| Formula | Symmetry | Case | Theory | Remark | Result |
|---|---|---|---|---|---|
| dimerized Si(100) (2×1) with a single H chemisorbed on every dimer atom | - | one impact of a neutral 50 eV Ar atom, impinging normally, impact parameters 0.35 Å (H, 1.4 Å above the top) and 0.28 Å (Si, at the top), slab 0 K | r2SCAN molecular dynamics | not checked against measurements; not converged with the k-mesh; one trajectory, not a mean | number of the slab's bonds left broken (between the atoms that remain, after relaxing) 6; number of new bonds in the slab (between the atoms that remain, after relaxing) 7 |
| CH₃ on the Ru(0001) surface at a 2,3-dimethyl-1,3-butadiene precoverage of 1.3 molecules nm⁻² | - | 1.59 nm² cell, dmbd: 2,3-dimethylbutadiene | rev-vdW-DF2 | this method missed its lab check on clean surfaces; the clean surface's cell may differ in width | change in adsorption energy from the clean surface (positive if weaker) 0.14 eV |
| ordered Hf₀.₅Zr₀.₅O₂ | Pc | C(O)–Mg(Hf) complex, polar orthorhombic phase, Hf and Zr in alternate (001) planes, charge -1, spin 1/2, on the O site with 2 Hf and 1 Zr at a mean 2.11 Å, about C1 symmetry, nucleus: Zr with 6 O at 2.06 to 2.44 Å and 1 C at 2.31 Å, 2.31 Å from the atom with the most spin | r2SCAN on HSE06 geometries | the isotropic part lacks core polarization; in a test radical the isotropic part was over 25% off the all-electron value | axial ⁹¹Zr hyperfine coupling b (A∥ = a + 2b) -4.45 MHz |
| O diffusion along the coincidence interface of Cu(111) with Si-terminated 3C-SiC(111) | - | periodic interface cell with 13:9 surface cells, 13.9° between the lattices, SiC strain -1.4% × -1.4% | PBEsol | the same calculation in r2SCAN missed its lab check; an idealized interface | migration barrier of the interstitial O (along [-101]) 1.63 eV; migration barrier of the interstitial O (along [1-21]) 1.63 eV |
| polar orthorhombic ZrO₂ (space group 29) with cation-site Tb at 6.25% and compensating O vacancies on 1.56% of the O sublattice | - | no applied stress, one quasirandom Zr₃₀Tb₂O₆₃ supercell, single-domain homogeneous reversal by way of the T phase (P4_2/nmc) | HSE06 on r2SCAN+rVV10 geometries | not checked against measurements | switching barrier 27.1 meV per formula unit |
| reaction Rh(EtCp)(CO)2* + O* → Rh(EtCp)(CO)* + CO2* on Rh(111) precovered with 7.6 O per nm² | - | 1.57 nm² surface supercell | rev-vdW-DF2 | this method missed its lab check on clean surfaces' barriers; the layer has a lower arrangement that the search missed; the layer rearranges into a higher form than its reference, and a lower one may exist; the search may have missed a lower arrangement of the layer; the clean surface's cell may differ in width | energy of the transition state less that on the clean surface, both relative to the gas 1.43 eV |
| Si(OEt)4 adsorbed on bare GaN(10-10) | - | associative (non-dissociative) adsorption at 0.55 nm⁻² | RPBE-D3//r2SCAN+rVV10 | not checked against measurements; partly dissociated, with a bond stretched by over 18% | adsorption energy (negative if bound) -3.02 eV |
| amorphous In₂O₃ containing an H_i defect | - | independent structural model 7 with 180 atoms | HSE06 + transition-state theory with r2SCAN prefactors | a learned potential made the glass; the activation energy is too high, to judge by measurements | log10 of the defect's diffusivity in cm²/s (charge +1, at 100 °C) -17.0; log10 of the defect's diffusivity in cm²/s (charge +1, at 200 °C) -13.9; log10 of the defect's diffusivity in cm²/s (charge +1, at 300 °C) -11.9; log10 of the defect's diffusivity in cm²/s (charge +1, at 400 °C) -10.4 |
| amorphous gallium zinc oxide with an atomic Ga:Zn ratio of 1:2 | - | Zn atom (bonded to 4 O; 3.74 Å from the defect) at interstitial H (charge -1; as H on metal; nearest metals Zn at 1.7 Å, Ga at 1.7 Å, Zn at 2.7 Å, Zn at 3.0 Å and Zn at 3.1 Å) | HSE06 on r2SCAN geometries | such values missed their lab check; a learned potential made the glass; usually not the lowest form at this charge | quadrupole coupling C_Q of ⁶⁷Zn 32.4 MHz |
| gallium phosphide | - | P(Ga), charge -1, spin 1/2, about C3v symmetry, nucleus: P with 3 Ga at 2.32 Å, 3.2 Å from the atom with the most spin | HSE06 | the isotropic part lacks core polarization | isotropic ³¹P hyperfine coupling a 29.0 MHz; axial ³¹P hyperfine coupling b (A∥ = a + 2b) 4.46 MHz |
| formation of NH₂* and H* from NH₃* on the Mo(321) slab with Cp preadsorbed at a surface density of 2.4 nm⁻² | - | 1.67 nm² surface supercell | optB88-vdW//rev-vdW-DF2 | the same calculation in rev-vdW-DF2 missed its lab check on clean surfaces' barriers; the layer rearranges into a lower form than its reference; the layer has a lower arrangement that the search missed | reverse activation barrier from the separately adsorbed products 2.15 eV |
| amorphous La₂Si₂O₇ with one added La atom | - | net charge +2, Fermi energy at midgap, cell average over ground-state sites | DD-PBE0 on r2SCAN geometries | not checked against measurements; a learned potential made the glass; charge or spin leaves the guest in some cells | solution energy (against a free La atom) -7.10 eV |
| Hf-O cleavage reaction in the wet etch of Hf silicate by aqueous HF₂⁻ (model cluster HfF₃-OSi(OH)₃) | - | 3 additional explicit water molecules, 1 M etchant, pathway in which the metal first binds the incoming group | r2SCAN-D4/SMD//B3LYP-D4 | this method missed its lab check; includes the metal's uptake of water; the metal may hold too few waters; forms with a further bridge, which can be much lower, were left out | Gibbs energy of the fourth transition state relative to the separated reactants (Hf-O breaks, 25 °C) -113.4 kJ/mol |
| WSe₂ monolayer | - | one impact of a neutral 50 eV Ar atom, 0° off normal, aimed 0.1 Å from the center of the most open top-layer hollow, initial line of flight 1.81 and 1.94 Å from two top Se atoms, T_sub = 0 K, depth w.r.t. the uppermost host atom (+ below, − above) | r2SCAN molecular dynamics | one trajectory, not a mean | depth of the projectile (at 0.8 fs) -3.42 Å; depth of the projectile (at 5 fs) -2.77 Å; depth of the projectile (at 9.2 fs) -2.12 Å; depth of the projectile (at 13.5 fs) -1.47 Å; depth of the projectile (at 18 fs) -0.83 Å; depth of the projectile (at 19.9 fs) -0.57 Å |
| reaction Ir(CH2CHCHCH2)Cp(g) + 2/3 O2(g) → Ir(s) + CpH(g) + 5/6 CH2CHCHCH2(g) + 2/3 CO2(g) | - | - | RPBE//rev-vdW-DF2 | this method missed its lab check, putting depositions too far uphill | electronic reaction energy -3.30 eV; reaction free energy with each gas at 1 bar (200 °C) -4.05 eV; reaction free energy with each gas at 1 bar (300 °C) -4.20 eV; reaction free energy with each gas at 1 bar (400 °C) -4.35 eV |
| β-Si₃N₄(0001) surface with 6.0 NH₂ and 6.0 NH groups per nm² | - | N atom (in C9H24N3Zr; bonded to 2 C and Zr; one of 3 alike) of the adsorbed product of the step N-H* + Zr(NEtMe)4 → N-Zr(NEtMe)3* + HNEtMe, adsorbed at an areal density of 0.67/nm² | PBEsol ΔSCF on r2SCAN+rVV10 geometries | not checked against measurements; the product may have lower forms | core-level N 1s binding-energy shift (relative to N bonded to 2 C and Zr in gaseous Zr(NEtMe)4) -1.45 eV |
| α-cristobalite SiO₂ cut along the (101) plane and hydroxylated to 4.9 Q³ Si–OH groups per nm² | - | etch step (*O)TiF3 + HF(g) + H2O(g) → *OH + H2O(g) + TiF4(g) (HF breaking the last Ti-O back bond, with H2O as the proton's relay; once the site has reacted with 2 HF; Ti in place of the reacting Si atom; the site also has a dative bond to *OH), 1.63 nm² supercell | HSE06-D3(BJ)//r2SCAN+rVV10 with a ωB97M-V cluster correction | not checked against measurements | co-adsorption energy of both molecules before reaction (negative if bound) -1.32 eV |
| gallium arsenide | - | Ag(Ga), charge -1, spin 1/2, about C1 symmetry, nucleus: As with 3 Ga at 2.40 to 2.44 Å and 1 Ag at 2.51 Å, 4.06 Å from the atom with the most spin | HSE06 | sensitive to the k-mesh; the isotropic part lacks core polarization; in a test radical the isotropic part was over 25% off the all-electron value | principal ⁷⁵As hyperfine value (smallest in size) 18.9 MHz; principal ⁷⁵As hyperfine value (middle in size) 20.7 MHz; principal ⁷⁵As hyperfine value (largest in size) 123 MHz |
| A-type lanthanum oxide | - | Ti(La), charge 0, spin 1/2, about Cs symmetry, nucleus: Ti with 4 O at 1.91 to 2.03 Å, part of the defect and with the most spin | HSE06 | transition-metal guests' couplings missed their lab check; the orbital term is left out, and may be large | axial ⁴⁷Ti hyperfine coupling b (A∥ = a + 2b) 17.3 MHz |
| beta-Ga2O3 | C2/m | Pd on Ga's site, octahedral Ga site, charge +1, no free-carrier scattering, 1e20 defects/cm³, axes b < c < a | HSE06 (partly with r2SCAN force constants) + T-matrix and Boltzmann transport | the same calculation in r2SCAN missed its lab check on dopants that give free carriers; the defect's scattering is probably a little low | lattice thermal conductivity at 300 K (along a) 11.8 W/(m K); lattice thermal conductivity at 300 K (along b) 18.8 W/(m K); lattice thermal conductivity at 300 K (perpendicular to a and b) 15.8 W/(m K) |
| zinc oxide | - | Cu(Zn)–N(O) complex, charge +3, spin 1/2, about Cs symmetry, nucleus: Zn with 3 O at 1.91 Å, 3.16 Å from the atom with the most spin, mean of 2 alike | PBEsol on HSE06 geometries | may be spin-contaminated; the isotropic part lacks core polarization | isotropic ⁶⁷Zn hyperfine coupling a 8.02 MHz; axial ⁶⁷Zn hyperfine coupling b (A∥ = a + 2b) 1.68 MHz |
| disilicon dinitride oxide | Cmc2₁ | F(O)–P(Si) complex, lowest-energy configuration for each charge state | DD-r2SCAN | not checked against measurements | lowest principal value of the elastic dipole (positive if it expands the crystal) (charge -2, Fermi level at the valence band top) 13.5 eV; middle principal value of the elastic dipole (positive if it expands the crystal) (charge -2, Fermi level at the valence band top) 17.8 eV; highest principal value of the elastic dipole (positive if it expands the crystal) (charge -2, Fermi level at the valence band top) 22.4 eV |
| amorphous LaAlO3 | - | reaction La-O + H2 → La-H + H-O of one molecule with one La-O bond, at the bond with the lowest transition state found | rev-vdW-DF2 on r2SCAN+rVV10 geometries | barely checked against measurements; a learned potential made the glass; probably about 0.2 eV too low, to judge by coupled cluster on molecules; the search is unsure in glasses with a metal; the attacked bond doesn't fully break | activation barrier (from the molecule's lowest state beside the bond) 0.33 eV |
| substrate-free ZrO₂ film with a thickness of 6 cation layers, cut parallel to the (001) plane of the polar Pca21 crystal | - | P ∥ c, in-plane lattice free to relax, areas quoted as cut, 1 OH⁻ on the positive end and 1 H⁺ on the negative end per 27 Å² cell | LDA on r2SCAN+rVV10 geometries | not checked against measurements; rough, as the bare film leaves this phase | energy change from the bare film (per pair of charges put on the faces, taking up H2O, negative if favorable) 0.149 eV |
| phosphosilicate glass with one P to eight Si (modelled as Si32P4O74) | - | reaction P-O + CH3OH → P-OCH3 + H-O of one molecule with one P-O bond, at one 1.59 Å bond picked for a low transition state, with the attacked P bonded to 4 O, and the leaving O to 1 P and 1 Si at an angle of 136° to the bond, with the molecule beside it, before it reacts | r2SCAN+rVV10 | the glass is a bond-switching model | distance from the attacked P to the leaving O 1.58 Å; distance from the attacked P to the molecule's O 3.36 Å; distance from the molecule's O to the transferred H 0.97 Å; distance from the leaving O to the transferred H 4.58 Å |
| a-In–Ga–Zn–O with cation ratio In:Ga:Zn = 5:1:3 | - | 40 In atoms, quenched, defect-free, sample ID 6 | LAK on r2SCAN geometries | such values missed their lab check, which had only other elements; a learned potential made the glass | mean size of the quadrupole coupling C_Q of ¹¹⁵In (over all) 194 MHz; mean size of the quadrupole coupling C_Q of ¹¹⁵In (over the 20 bonded to 5 O) 214 MHz; mean size of the quadrupole coupling C_Q of ¹¹⁵In (over the 20 bonded to 6 O) 174 MHz |
| TiSi₂(001) (Strukturbericht C54, clean surface) | - | C atom (bonded to 3 H and N; C-N 1.45 Å; one of 4 alike) of intact adsorbed Sn(NMe2)4, adsorbed at an areal density of 0.64/nm² | PBEsol ΔSCF on r2SCAN+rVV10 geometries | not checked against measurements; the thin slab distorts; the surface is metastable, as it has a lower form; partly dissociated, with a bond stretched by over 18%; at best metastable, as a reacted form is lower; the hole is probably overscreened in this small cell; a charge-transfer final state, so the main line may lie higher | core-level C 1s binding-energy shift (relative to C bonded to 3 H and N in gaseous Sn(NMe2)4, after adding the adsorbate-free surface's work function) -1.30 eV |
| dissociation of adsorbed CH₃NH₂ into adsorbed CH₃NH and H on Pt(111) | - | - | optB88-vdW//rev-vdW-DF2 | not checked against measurements | reaction energy (each species adsorbed separately) 0.63 eV |
| 4H-silicon carbide | - | B(C)–Be(Si) complex, 4H polytype, charge 0, spin 1/2, on the hexagonal site of Si and the quasi-cubic site of C, about Cs symmetry, nucleus: Si with 3 C at 1.87 to 1.90 Å and 1 B at 1.96 Å, 1.96 Å from the atom with the most spin, mean of 2 alike | PBEsol on HSE06 geometries | this charge is never the stable one; probably depends on the cell's size; the isotropic part lacks core polarization | isotropic ²⁹Si hyperfine coupling a -4.64 MHz; axial ²⁹Si hyperfine coupling b (A∥ = a + 2b) -5.28 MHz |
| α-AlF₃(01-12) at its sixfold-coordinated site | - | reaction Al(OiPr)* + F* + iPrOH(g) → Al(OiPr)2* + HF(g) at a top Al atom (originally bonded to 6 F), surface unit cell of 1.92 nm² | HSE06-D3(BJ)//r2SCAN+rVV10 | not checked against measurements; a state may be metastable | reaction energy of the ligand's uptake 0.45 eV |
| reaction Hf(MeCp)(CH3)* → Hf(MeCp)* + CH3* on Si-terminated HfSi(210) (axes b < c < a) | - | - | rev-vdW-DF2 | - | Hf-C distance in the transition state (breaking bond) 3.91 Å; magnitude of the transition state's imaginary frequency (rigid slab) 127 cm-1; net Bader charge on the adsorbate in the transition state -0.01 e; zero-point correction to the forward barrier -0.03 eV |
| solution-phase Si–Br scission by HF (halogen-etched silicon model cluster Si(SiH₃)₃–Br, water as solvent) | - | 6 added explicit waters, c(etchant) = 1 mol/L, along the associative path | ωB97M-V/SMD//B3LYP-D4 | this method missed its lab check; no saddle was found, so a constrained structure stands in for it | electronic energy of the first transition state relative to the separated reactants (Si-F forms) -27.4 kJ/mol |